We ran HSE06 hybrid DFT on a Co-on-Si substitution in 4H-SiC (space group P63mc) (on the hexagonal site of Si, net spin 1 μB at charge 0 and 2 μB at charge -1, in a metastable form at charge -1) and found that its mass-weighted atomic displacement between the relaxed 0 and -1 charge states is 0.78 amu^½ Å and its max. atomic displacement, 0/-1 is 0.08 angstrom.
When As on Ga's site in zinc-blende GaAs (space group F-43m) (net spin 0 μB at charge +2 and 1 μB at charge +1) is calculated with DD-r²SCAN, the mass-weighted atomic displacement between the relaxed +2 and +1 charge states is 1.79 amu^½ Å and the max. atomic displacement, +2/+1 is 0.08 angstrom.
When a W-on-Ga substitution in InGaZnO4 (space group P2/m) (with its cations ordered, net spin 0 μB at charge +3 and 1 μB at charge +2) is calculated with HISS, the mass-weighted atomic displacement between the relaxed +3 and +2 charge states is 2.42 amu^½ Å and the max. atomic displacement, +3/+2 is 0.08 angstrom.
When the complex formed by H in an interstitial position and substitutional Pd in c-Si (net spin 1 μB at charge 0 and 0 μB at charge -1) is calculated with r2SCAN meta-GGA (remark: the spin is unsure), the mass-weighted atomic displacement between the relaxed 0 and -1 charge states is 2.64 amu^½ Å and the max. atomic displacement, 0/-1 is 0.76 angstrom.
When a S-on-N substitution in β-Si3N4 (on the N site with 3 Si neighbours at a mean 1.73 Å, net spin 1 μB at charge 0 and 0 μB at charge -1) is calculated with DD-r²SCAN (remark: one charge is never the lowest (negative U)), the mass-weighted atomic displacement between the relaxed 0 and -1 charge states is 2.19 amu^½ Å and the max. atomic displacement, 0/-1 is 0.38 angstrom.
When an As-on-O substitution in monoclinic HfO2 (space group P21/c) (on the O site with 3 Hf neighbours at a mean 2.08 Å, net spin 1 μB at charge +2 and 0 μB at charge +1, in a metastable form at charge +1) is calculated with r2SCAN meta-GGA (remark: it has rearranged away from the named sites; one charge is never the lowest (negative U)), the mass-weighted atomic displacement between the relaxed +2 and +1 charge states is 2.21 amu^½ Å and the max. atomic displacement, +2/+1 is 0.16 angstrom.
We ran HISS on a Rh-on-Ga substitution in wurtzite GaN (space group P63mc) (net spin 0 μB at charge +2 and 1 μB at charge +1) and found that its mass-weighted atomic displacement between the relaxed +2 and +1 charge states is 1.39 amu^½ Å and its max. atomic displacement, +2/+1 is 0.16 angstrom.
When vacant O site near the boundary between non-crystalline HfO2 and non-crystalline In3GaZn2O8 (5.5 Å into the amorphous HfO2 from interface 2, at a site bonded to 3 Hf) is calculated with HSE06 hybrid DFT (remark: one site in one model; one charge is only metastable; not converged with the cell's size; a lower structure may be missing; this method missed its lab check; includes rebonding), the ΔQ between the relaxed geometries of charge states +2 and 0 is 19.3 amu^½ Å.
We ran HSE06 hybrid DFT on Cu in an interstitial position in alpha-quartz SiO2 (space group P3221) (net spin 1 μB at charge 0 and 0 μB at charge -1, in a metastable form at charge 0) (remark: one charge is never the lowest (negative U)) and found that its mass-weighted atomic displacement between the relaxed 0 and -1 charge states is 4.08 amu^½ Å and its max. atomic displacement, 0/-1 is 0.36 angstrom.
When a missing O atom in baddeleyite (ZrO2) (on the O site with 3 Zr neighbours at a mean 2.09 Å, net spin 1 μB at charge +1 and 0 μB at charge 0, in a metastable form at charge 0) is calculated with DD-r²SCAN, the mass-weighted atomic displacement between the relaxed +1 and 0 charge states is 2.31 amu^½ Å and the max. atomic displacement, +1/0 is 0.17 angstrom.
When a Ga-on-Hf substitution in HfZrO4 (space group Pc) (net spin 1 μB at charge -2 and 0 μB at charge -3) is calculated with HISS (remark: one charge is never the lowest (negative U); the same atoms are lower as another defect), the mass-weighted atomic displacement between the relaxed -2 and -3 charge states is 3.07 amu^½ Å and the max. atomic displacement, -2/-3 is 0.28 angstrom.
We ran r2SCAN meta-GGA on a vacancy of O in β-Ga2O3 (space group C2/m) (on the O site with 4 Ga neighbours at a mean 2.01 Å, net spin 0 μB at charge +2 and 1 μB at charge +1, in a metastable form at charge +1) (remark: one charge is never the lowest (negative U)) and found that its mass-weighted atomic displacement between the relaxed +2 and +1 charge states is 2.49 amu^½ Å and its max. atomic displacement, +2/+1 is 0.14 angstrom.
We ran HSE06 hybrid DFT on interstitial H near the interface in model 2 of a-SiO2 on a-InGaZnO4 (5.0 Å into the amorphous SiO2 from interface 2, bonded to 1 O at charge +1, bonded to 1 Si at charge -1) (remark: one site in one model; one charge is only metastable; this method missed its lab check; includes rebonding) and found that its ΔQ between the relaxed geometries of charge states +1 and -1 is 11.6 amu^½ Å.
We ran HSE06 hybrid DFT on near-interfacial nitrogen vacancy in the Si3N4/Si(111) system (2.9 Å into the amorphous Si3N4 from interface 2, at a site bonded to 3 Si) (remark: one site in one model; one charge is only metastable; this method missed its lab check; includes rebonding) and found that its ΔQ between the relaxed geometries of charge states +1 and 0 is 7.9 amu^½ Å.
We ran HSE06 hybrid DFT on an Ag-on-Ti substitution in rutile (TiO2) (net spin 1 μB at charge 0 and 0 μB at charge -1, in a metastable form at charge 0) (remark: the spin is unsure; depends on the cell's size) and found that its mass-weighted atomic displacement between the relaxed 0 and -1 charge states is 1.46 amu^½ Å and its max. atomic displacement, 0/-1 is 0.12 angstrom.
We ran HSE06 hybrid DFT on Cr on Si's site in zinc-blende SiGe (space group F-43m) (an ordered alloy, net spin 2 μB at charge 0 and 3 μB at charge -1) (remark: may be a broken-symmetry spin state) and found that its mass-weighted atomic displacement between the relaxed 0 and -1 charge states is 2.91 amu^½ Å and its max. atomic displacement, 0/-1 is 0.17 angstrom.
We ran r2SCAN meta-GGA on a vacancy of O in α-Al2O3 (space group R-3c) (net spin 0 μB at charge +2 and 1 μB at charge +1) and found that its mass-weighted atomic displacement between the relaxed +2 and +1 charge states is 1.80 amu^½ Å and its max. atomic displacement, +2/+1 is 0.18 angstrom.
When a missing Al atom in wurtzite AlN (space group P63mc) (net spin 3 μB at charge 0 and 2 μB at charge -1) is calculated with HISS, the mass-weighted atomic displacement between the relaxed 0 and -1 charge states is 1.24 amu^½ Å and the max. atomic displacement, 0/-1 is 0.12 angstrom.
We ran HSE06 hybrid DFT on an N dangling bond bonded to two Si and one Ga, close to the interface of Si3N4 on polar GaN faces (1.1 Å into the amorphous Si3N4 from interface 1, the Ga face, (0001), of GaN against Si3N4) (remark: one site in one model; this method missed its lab check; includes rebonding) and found that its ΔQ between the relaxed geometries of charge states +1 and 0 is 3.7 amu^½ Å.
We ran HSE06 hybrid DFT on H_i near the SiO2/Al0.25Ga0.75N interfaces (polar faces of Al0.25Ga0.75N) (4.8 Å into the Al0.25Ga0.75N from interface 2, the N face, (000-1), of Al0.25Ga0.75N against SiO2, bonded to 1 N at charge +1, bonded to 2 Al + 1 Ga at charge -1) (remark: one site in one model; this method missed its lab check; includes rebonding) and found that its ΔQ between the relaxed geometries of charge states +1 and -1 is 9.0 amu^½ Å.
When an Au-on-In substitution in cubic InP (space group F-43m) (net spin 2 μB at charge 0 and 1 μB at charge -1) is calculated with HISS (remark: the spin is unsure), the mass-weighted atomic displacement between the relaxed 0 and -1 charge states is 2.99 amu^½ Å and the max. atomic displacement, 0/-1 is 0.13 angstrom.
We ran HSE06 hybrid DFT on Y on Hf's site near the interface of monoclinic HfO2(001) on amorphous SiO2 (0.9 Å into the monoclinic HfO2 from interface 2, at a site bonded to 7 O) (remark: one site in one model; this method missed its lab check; includes rebonding) and found that its ΔQ between the relaxed geometries of charge states +1 and -1 is 11.1 amu^½ Å.
We ran HSE06 hybrid DFT on an O vacancy close to the SiO2/GaN interface for the two polar orientations of GaN (4.4 Å into the amorphous SiO2 from interface 1, the Ga face, (0001), of GaN against SiO2, at a site bonded to 2 Si) (remark: one site in one model; one charge is only metastable; the defect moves or rebonds away from this site; not converged with the cell's size; this method missed its lab check; includes rebonding) and found that its ΔQ between the relaxed geometries of charge states +2 and 0 is 16.7 amu^½ Å.
When H interstitial near the amorphous HfO2/amorphous In2O3 interface (0.5 Å into the amorphous HfO2 from interface 2, bonded to 1 O at charge +1, bonded to 2 In at charge -1) is calculated with HSE06 hybrid DFT (remark: one site in one model; one charge is only metastable; its depth differs with its charge; this method missed its lab check; includes rebonding), the ΔQ between the relaxed geometries of charge states +1 and -1 is 16.5 amu^½ Å.
We ran HSE06 hybrid DFT on the Ge–vacancy pair in cubic diamond (C) (net spin 1 μB at charge +1 and 2 μB at charge 0) and found that its mass-weighted atomic displacement between the relaxed +1 and 0 charge states is 0.20 amu^½ Å and its max. atomic displacement, +1/0 is 0.02 angstrom.
When a Si dangling bond (backed by two N and one O) near the interface of Si4O5N2 on Si(001) (1.9 Å into the amorphous Si4O5N2 from interface 1) is calculated with HSE06 hybrid DFT (remark: one site in one model; this method missed its lab check; includes rebonding), the ΔQ between the relaxed geometries of charge states +1 and 0 is 5.2 amu^½ Å.
We ran r2SCAN meta-GGA on substitutional Rh in diamond-cubic Ge (net spin 1 μB at charge 0 and 0 μB at charge -1) and found that its mass-weighted atomic displacement between the relaxed 0 and -1 charge states is 5.98 amu^½ Å and its max. atomic displacement, 0/-1 is 0.26 angstrom.
When a Nb-on-Ga substitution in CuAu-I ordered InGaAs2 (space group P-4m2) (net spin 1 μB at charge +1 and 2 μB at charge 0) is calculated with r2SCAN meta-GGA, the mass-weighted atomic displacement between the relaxed +1 and 0 charge states is 1.33 amu^½ Å and the max. atomic displacement, +1/0 is 0.05 angstrom.